Ta(NMe2)5 adsorbed on α-quartz SiO2(0001) with 9.7 geminal silanols per nm², coverage 0.70 × 10¹⁴ cm⁻², molecular state / RPBE-D3//r²SCAN+rVV10 (remark: the same calculation in r2SCAN+rVV10 missed its lab check) / adsorption energy (negative if bound): -0.66 eV
Pt(MeCp)Me3 adsorbed on Si(100)-(2×1), with one F on each dimer atom, coverage 0.85 per nm², intact / r²SCAN+rVV10 in VASP (remark: not checked against measurements) / adsorption energy (negative if bound): -0.55 eV
SiMe3(OMe) adsorbed on hydroxylated monoclinic HfO2(-111), with 2.3 terminal OH and 2.3 bridging OH per nm², coverage 0.76 × 10¹⁴ cm⁻², molecular state / rev-vdW-DF2//r²SCAN+rVV10 (remark: not checked against measurements; at best metastable, as a reacted form is lower in r2SCAN+rVV10) / adsorption energy (negative if bound): -1.10 eV
Ti(OiPr)4 adsorbed on fluorinated α-Al2O3(0001), with 15.3 bridging F per nm², coverage 0.73 × 10¹⁴ cm⁻², molecular state / ωB97M-V//r²SCAN+rVV10 (remark: not checked against measurements) / adsorption energy (negative if bound): -0.90 eV
H2 adsorbed on the Mo(110) surface precovered with 7.1 × 10^14 CO/cm², A = 1.12 nm² / RPBE//rev-vdW-DF2 (remark: the same calculation in rev-vdW-DF2 missed its lab check on clean surfaces) / adsorption energy E_ads (negative = bound): -0.07 eV